Calculated properties

diffusion of the interstitial O along the coincidence interface of tetragonal MoSi2(110) with Ti-terminated TiN(111), matched at 4:9 surface cells, rotated by 0.1°, TiN strained by 0.9% and 0.6%; RPBE (remark: the same calculation in r2SCAN missed its lab check; an idealized interface); migration energy barrier in the [-111] direction 1.49 eV; E_m in the plane, perpendicular to [-111] 1.49 eV; lowest-direction migration energy relative to bulk 0.68 eV; migration barrier in the easiest direction minus the bulk's, plus the segregation energy -2.76 eV
clean (10-10) surface of AlN, surface N atom (bonded to 2 Al, and to Ti of the adsorbate; 0.3 Å above the adsorbate-free surface's top heavy atom) beside the adsorbed product of the step TiCl4 → TiCl3* + Cl*, coverage 1.08 per nm²; r2SCAN+rVV10 (remark: the product may have lower forms); shortest N–Al bond 1.90 Å; max. N-Al bond distance 1.95 Å; bond length between surface N and adsorbate Ti 1.78 Å
V-substituted Si3Ge (P-4m2, 2.08% of Si atoms replaced, dopant density 7.5×10²⁰ cm⁻³), ordered alloy, periodic array of neutral dopants, site beside 2 Si and 2 Ge, at the undoped r2SCAN lattice, site symmetry mm2, no spin-orbit coupling; LAK on r2SCAN geometries (remark: not checked against measurements; another form is close in energy, and other methods may prefer it); conduction band velocity normalized to the undoped band's at the level one electron per dopant would reach (corrected for the dopant array's band folding) 0.70; unfolded CB spectral weight at E_F assuming 1 e⁻ per dopant 60 %; projection of the conduction band onto V atoms at the Fermi energy for one electron per dopant atom 32 %; contribution of the replaced host atom to the conduction band before doping, at the Fermi level for one electron per dopant 1.5 %
(101)-oriented alpha-cristobalite SiO2 with 4.9 Q3 Si-OH surface sites per nm², band of the Si-O stretch of OH bonded to Si (mixed with the motion of the slab's own bonds; 2 modes per cell) at the reacting site before the step O-HfI3* + H → O-HfI2* + HI (earlier: HfI4 binds at O-H and loses I as HI), 1.6 nm² cell; rev-vdW-DF2 (remark: not checked against measurements); infrared intensity I_⊥ (per cell, field perpendicular to the surface plane) 20 km/mol
sapphire (aluminum oxide), Cl-Ga pair (Cl_O–Ga_Al), charge +2, spin 1/2, about C1 symmetry, nucleus: Al with 6 O at 1.81 to 2.02 Å, 1.86 Å from the atom with the most spin; HSE06; net spin within the atom's Voronoi cell -0.009 electrons; s-orbital spin population in the atom's PAW sphere -0.003 electrons; atomic p spin population ρ_p (PAW sphere) -0.005 electrons; d-orbital spin population in the atom's PAW sphere -0.002 electrons
hydroxylated wurtzite ZnO(0001) (5.6 bridging OH/nm²), Zn atom (in C2H5OZn; bonded to O, and to 2 O of the surface) of the adsorbed product of the step O-ZnEt* + N2O → O-Zn(OEt)* + N2 (earlier: ZnEt2 binds at O-H and loses Et as C2H6), coverage 0.92 per nm²; r2SCAN ΔSCF on r2SCAN+rVV10 geometries (remark: not checked against measurements; the slab has an unscreened polarization field; the product may have lower forms); Zn 2p3/2 core-level binding-energy shift relative to Zn with 2 C neighbours in gaseous DEZ -3.65 eV; initial-state part of the Zn 2p3/2 shift (relative to Zn bonded to 2 C in gaseous ZnEt2) -2.65 eV; final-state (screening) part of the Zn 2p3/2 shift (relative to Zn bonded to 2 C in gaseous ZnEt2) -1.00 eV
I/Ir(100) with 3.4 I atoms nm⁻² adsorbed on the originally clean surface, reaction I(g) → I(surface), 1.18 nm² cell; r2SCAN+rVV10 (remark: this method missed its lab check); mean energy of reaction for building up this coverage from zero -3.72 eV
O diffusion along the Σ7 (21-30)[0001] symmetric tilt grain boundary in hcp Ru; PBEsol (remark: the same calculation in r2SCAN missed its lab check); interstitial O migration energy along [0001] 0.76 eV; interstitial O migration energy along [4-510] 2.52 eV
amorphous In-Ga-Zn oxide (In:Ga:Zn = 1:1:2), O atom (of a hydroxyl; neighbours Zn at 2.09 Å (which has 4 O), In at 2.16 Å (6 O), In at 2.32 Å (5 O); H at 0.995 Å; 1.0 Å from the defect) at interstitial H (charge +1; as a hydroxyl; nearest metals Zn at 2.5 Å, Zn at 2.5 Å, In at 2.7 Å, In at 2.7 Å and In at 2.7 Å); r2SCAN ΔSCF (remark: a learned potential made the glass; includes a lasting rearrangement of the glass; without the cell's charged background, about 0.2 eV higher per unit of positive charge); O 1s core-level binding energy shift relative to the O average in the defect-free film 1.13 eV
amorphous Ga-Zn oxide (Ga:Zn = 1:2), O atom (bonded to 2 Ga and 1 Zn at 1.82 to 2.00 Å), defect-free, quenched sample 3; HSE06 on r2SCAN geometries (remark: such values missed their lab check; a learned potential made the glass); NQCC C_Q for ¹⁷O 5.98 MHz
a bilayer of ZrSSe (Se-Zr-S from the bottom) on ZrSe2 midway between AbC AbC and AbC BcA stacking, sites lettered from the bottom, anions in capitals, strained to a common lattice; LDA (remark: not checked against measurements; rough, as the gap is nearly or fully closed); ΔE_stack vs. AbC AbC 45.53 meV per unit cell; vertical separation between the closest atomic planes of neighboring layers 3.006 Å; electrostatic potential offset between vacuum plateaus (top minus bottom) 73.7 mV
Hf(NH2)F adsorbed on Hf/N-terminated HfN(100); rev-vdW-DF2; minimum adsorbate–surface Hf–N distance 2.05 Å; shortest bond from adsorbate Hf to surface Hf 3.10 Å; minimum adsorbate–surface F–Hf distance 2.26 Å; minimum adsorbate–surface N–Hf distance 2.35 Å; adsorbate Hf–F bond length 2.06 Å; adsorbate Hf–N bond length 2.16 Å
amorphous InGaZnO_x (In/Ga/Zn molar ratio 2/1/1), O atom (bonded to 1 In, 1 Ga and 1 Zn; 3.07 Å from the defect) at an O vacancy (charge +2; the missing O was bonded to 1 In, 2 Ga and 1 Zn; nearest metals In at 1.9 Å, Ga at 2.2 Å, Zn at 2.2 Å, Ga at 2.3 Å and Zn at 2.9 Å); r2SCAN (remark: not checked against measurements; a learned potential made the glass; without the cell's charged background, about 0.2 eV higher per unit of positive charge; with the core hole its sign may differ); initial-state O 1s binding energy relative to the average for oxygen in the defect-free film 0.12 eV; initial-state O 1s core-level shift (CLS) from the same atom's binding energy in the pristine structure 0.56 eV
substitutional N on the O site in amorphous In-Ga-O (In:Ga = 1:5), charge -1, as a nitride ion, with N bonded to Ga at 1.87 Å, Ga at 1.87 Å, Ga at 2.03 Å, Ga at 2.21 Å; r2SCAN (remark: a learned potential made the glass); highest harmonic LVM wavenumber of the defect in a rigid host 760 1/cm; net atomic charge of that N from Bader analysis -1.62 e
a-GaZnO (Ga:Zn = 2:1), O atom (bonded to 2 Ga and 1 Zn; 3.13 Å from the defect) at an O vacancy (charge 0; the missing O was bonded to 2 Ga and 1 Zn; nearest metals Ga at 1.7 Å, Zn at 1.7 Å, Ga at 2.4 Å, Ga at 3.2 Å and Ga at 3.5 Å); r2SCAN (remark: such values missed their lab check; a learned potential made the glass); NQCC C_Q for ¹⁷O 5.09 MHz; quadrupolar asymmetry parameter η_Q 0.78
silicon, N-Ni pair (N_Si–Ni_i), net spin 0 μB at charge +1 and 1 μB at charge 0, in a metastable form at charge 0; HISS; ΔQ (+1/0) 3.28 amu^½ Å; largest shift in atomic position between the relaxed +1 and 0 charge states 0.30 Å
a free-standing (100) film of 6 cation layers cut from antipolar orthorhombic (Pbca) Hf0.5Zr0.5O2, indexed on a 10.0 × 5.2 × 5.1 Å cell, Hf and Zr in alternate planes, with 2 HF taken up on each face per 27 Å² cell; r2SCAN+rVV10 (remark: not checked against measurements); mean Bader charge of the cations in cation layer 1, counted inward from the surface and averaged over the two faces 2.71 e; mean Bader charge of the cations in cation layer 2, counted inward from the surface and averaged over the two faces 2.67 e; mean Bader charge of the cations in cation layer 3, counted inward from the surface and averaged over the two faces 2.67 e
amorphous InGaZnO_x (In/Ga/Zn molar ratio 3/1/2), Ga atom (bonded to 4 O; to 5 O without the defect; 2.14 Å from the defect) at an O vacancy (charge +2; the missing O was bonded to 2 In, 1 Ga and 1 Zn; nearest metals In at 2.0 Å, Ga at 2.1 Å, In at 2.6 Å, Zn at 2.8 Å and Zn at 3.2 Å); HSE06 on r2SCAN geometries (remark: such values missed their lab check; a learned potential made the glass; includes a lasting rearrangement of the glass); gallium-71 quadrupolar coupling C_Q 21.1 MHz
Sc-doped wurtzite ZnO with Sc on 12.5% of cation sites and charge-compensating vacancies on 6.25% of cation sites, stress-free, one quasi-random Zn39Sc6O48 cell; HSE06 on r2SCAN+rVV10 geometries (remark: this method missed its lab check); calculated bandgap energy (counting any defect levels) 2.93 eV
hydroxylated monoclinic HfO2(-111), with 2.3 terminal OH and 2.3 bridging OH per nm², surface Hf atom (bonded to 6 O, and to F of the adsorbate; 1.8 Å below the adsorbate-free surface's top heavy atom) beside intact adsorbed CH3F, coverage 0.76 per nm²; r2SCAN+rVV10; shortest Hf–O bond 2.02 Å; max. Hf-O bond distance 2.24 Å; bond length between surface Hf and adsorbate F 2.33 Å
an O vacancy with added 2 H near the interface of Al2O3 on GaN(0001), 0.8 Å into the amorphous Al2O3 from interface 1, the Ga face, (0001), of GaN against Al2O3; TASK (remark: one site in one model; one charge is only metastable; the passivant doesn't stay bonded at the defect; the same calculation in HSE06 missed its lab check); defect transition level (+3/+2) above E_V of GaN -0.91 eV
V at the Cu(111)/3C-SiC(111) coincidence interface with Si-terminated SiC, one solute atom per 0.72 nm², matched at 13:9 surface cells, rotated by 13.9°, SiC strained by -1.4% and -1.4%; RPBE (remark: not checked against measurements; an idealized interface, with no sites tried inside the SiC); segregation energy at the preferred site with respect to the substitutional position in bulk Cu (negative = exothermic) -0.83 eV
rutile germania, vanadium replacing Ge, charge -1, spin 1, about D2h symmetry, nucleus: V with 6 O at 1.97 Å, part of the defect and with the most spin; PBEsol on HSE06 geometries (remark: transition-metal guests' couplings missed their lab check; the orbital term is left out, and may be large); isotropic ⁵¹V hyperfine coupling constant -104 MHz; vanadium-51 axial hyperfine parameter b (with A∥ = a + 2b) 34.4 MHz
Si-terminated NiSi2(111) under thermal ALD of NiSi2 with Ni(EtCp)2 and SiH3CH3 pulses in that sequence, doses: 10 Pa for 2 s then 100 Pa for 10 s, with 5 s purges; a mean-field microkinetic model on rev-vdW-DF2 (worse than guessing on published processes) (remark: this model missed its lab check; growth from the precursor alone may be false; the model has no sink for the precursor's carbon, so any that stays limits growth; saturation is unsure, as dense layers rebuild the surface; by-products leave only because the model's crowding weakens their binding; unlimited, CVD-like growth from an endless supply of gas, with solid C favoured); net Ni atom uptake per ALD cycle at 300 °C 0.20 atoms/nm²; net Si atom uptake per ALD cycle at 300 °C 0.40 atoms/nm²